- DyFe2Si2 (I4/mmm): r2SCAN bulk elastic modulus 132 GPa